Calculated properties

formula & case & functional & remark & initial-state O 1s binding-energy shift (relative to its element's mean in the defect-free film) [eV] & initial-state O 1s binding-energy shift (relative to the same atom without the defect) [eV] \\
\hline
low-density a-InGaZnO4 (ρ = 5.53 g/cm³) & O atom (bonded to 1 In, 1 Ga and 1 Zn; 3.66 Å from the defect) at an O vacancy (charge 0; the missing O was bonded to 1 Ga and 2 Zn; nearest metals Ga at 1.4 Å, Zn at 1.8 Å, Ga at 2.9 Å, Zn at 3.1 Å and Ga at 3.8 Å) & r2SCAN & not checked against measurements; a learned potential made the glass; with the core hole its sign may differ & -0.35 & 0.19 \\